BeCdGe2As4 (I-4)
functional: PET-OMat-S (machine-learned potential)
formation energy: -0.09 eV atom⁻¹

BaTiN2 (P4/nmm)
functional: r2SCAN
formation energy: -1.57 eV atom⁻¹